compound, system, theory, remark, result
(-111)-oriented monoclinic HfO2 after surface hydroxylation (2.3 × 10¹⁴ terminal and 2.3 × 10¹⁴ bridging OH groups/cm²), "C atom (bonded to H, C and N; 1.5 Å above the adsorbate-free surface's top heavy atom) of intact adsorbed imidazole, coverage 0.76 × 10¹⁴ cm⁻²", r2SCAN+rVV10, -, C-H bond distance 1.08 Å; C–C bond length 1.36 Å; C-N bond distance 1.38 Å
amorphous SiO2 with 4.1 OH per nm², "C atom (in a molecule with no bond to the surface; bonded to H and 2 C; one of 5 alike) of intact adsorbed aniline, coverage 0.69 per nm²", r2SCAN+rVV10, "one small patch, and a learned potential made the glass; the surface is metastable, as it has a lower form", C-H bond distance 1.08 Å; C–C bond length 1.39 Å; vertical distance above the highest heavy atom of the adsorbate-free surface -0.6 Å
0.25 ML O(hcp)/Ru(0001)-(2×2), "C atom (bonded to H and 2 C, and to Ru of the surface; C-C 1.42 to 1.51 Å, C-surface Ru 2.17 Å) of intact adsorbed thiophene, coverage 0.99 × 10¹⁴ cm⁻²", r2SCAN+rVV10, "partly dissociated, with a bond stretched by over 18%; a bond of the surface opens", C-H bond distance 1.09 Å; vertical distance above the highest heavy atom of the adsorbate-free surface 1.0 Å
"Mo(110), with half a layer of O in threefold hollows (2×1)", "C atom (in CH3AlCl; bonded to 3 H and Al) of reacted AlMe2Cl (split into CH3AlCl (on Mo and O) and CH3 (on Mo)), coverage 0.89 per nm²", r2SCAN+rVV10, other products may be lower, C-H bond distance 1.09 Å; C-Al bond distance 1.92 Å; vertical distance above the highest heavy atom of the adsorbate-free surface 3.0 Å